Computed values

niobium oxide dichloride (C2/c)
functional: r2SCAN
density: 3.49 g cm⁻³
ΔE vs. competing phases: -38 meV/atom
energy of cohesion: 5.04 eV/atom

NaOs$_{2}$Cl$_{6}$ (C2/m)
functional: r2SCAN
density: 5.11 g cm⁻³
ΔE vs. competing phases: 180 meV/atom
energy of cohesion: 3.51 eV/atom

Ca5Co3O8 (F222)
functional: r²SCAN+U
density: 4.32 g cm⁻³
ΔE vs. competing phases: 57 meV/atom

CaBeO$_{2}$ (P2$_{1}$/c)
functional: r2SCAN
density: 3.23 g cm⁻³
energy of cohesion: 5.93 eV/atom

Mn$_{6}$GaSn (P$\bar{6}$m2)
functional: r2SCAN
density: 6.88 g cm⁻³
energy of cohesion: 3.26 eV/atom
density of states at the Fermi level: 0.66 per eV per atom

aluminum antimonide (F$\bar{4}$3m)
functional: r²SCAN+rVV10
density: 4.23 g cm⁻³
ΔE vs. competing phases: -238 meV/atom
energy of cohesion: 3.51 eV/atom
experimental value: density = 4.25 g/cm³ (zincblende), cohesive energy = 3.6 eV per atom (enthalpy of atomisation)

sodium manganese dioxide (Pnnm)
functional: r²SCAN+U+rVV10
density: 4.13 g cm⁻³
experimental value: NaMnO2 (β, Pmmn): density = 4.2 g/cm³

LiCo6Ge6 (P6/mmm)
functional: r2SCAN
density: 8.06 g cm⁻³
ΔE vs. competing phases: 19 meV/atom
energy of cohesion: 4.21 eV/atom
density of states at the Fermi level: 0.49 per eV per atom
experimental value: density = 7.67 g/cm³

Cs$_{3}$Hg$_{13}$ (Fm$\bar{3}$m)
functional: r2SCAN
density: 7.84 g cm⁻³
ΔE vs. competing phases: 98 meV/atom
energy of cohesion: 0.64 eV/atom
density of states at the Fermi level: 0.58 per eV per atom

Pt$_{4}$Al (I4/m)
functional: PBE
density: 17.47 g cm⁻³
ΔE vs. competing phases: 104 meV/atom
energy of cohesion: 5.57 eV/atom
density of states at the Fermi level: 1.15 per eV per atom

KLa$_{2}$CuS$_{6}$ (C2/c)
functional: r²SCAN+rVV10
density: 3.91 g cm⁻³
ΔE vs. competing phases: 11 meV/atom
energy of cohesion: 4.80 eV/atom

NbRhSi (Pnma)
functional: PBEsol
density: 8.59 g cm⁻³
density of states at the Fermi level: 0.21 per eV per atom

Ti$_{3}$Re$_{4}$Si$_{2}$ (P$\bar{6}$)
functional: r2SCAN
density: 11.78 g cm⁻³
ΔE vs. competing phases: 230 meV/atom
energy of cohesion: 6.36 eV/atom
density of states at the Fermi level: 1.05 per eV per atom

AgBAs$_{2}$S$_{5}$ (P2)
functional: r2SCAN
density: 3.17 g cm⁻³
ΔE vs. competing phases: 113 meV/atom
energy of cohesion: 3.44 eV/atom

ordered Sr$_{0.5}$Ca$_{0.5}$Rh$_{2}$B$_{2}$ (F222)
functional: r2SCAN
density: 6.57 g cm⁻³
ΔE vs. competing phases: 3 meV/atom
energy of cohesion: 5.71 eV/atom
density of states at the Fermi level: 0.17 per eV per atom

Hg3C2H2 (I213)
functional: r²SCAN+rVV10
density: 3.40 g cm⁻³
ΔE vs. competing phases: 739 meV/atom
energy of cohesion: 2.54 eV/atom